DFT results

Crystal & Symmetry & Method & Result \\
\hline
MgPtPb & F-43m & r²SCAN & volume 22.2 Å³ per atom \\
Na$_{2}$S$_{4}$O$_{6}$·2H$_{2}$O & C2, no. 5 & r²SCAN & static permittivity 4.9 \\
PbLu & Cmcm, no. 63 & PBEsol & density 11.90 g/cm³; states at Fermi level 0.54 per eV per atom \\
NiV$_{2}$ & I4/mcm, no. 140 & r²SCAN & net moment 0.00 μB per atom \\